We ran PBE0 on F$_{5}$RbSi in Ima2, No. 46 and found that its theoretical energy gap is 10.19 eV.